According to r²SCAN, the (100) face of nickel zirconium sulfide (NiZr₂S₄) (space group No. 12) has a workfunction of 4.7 eV.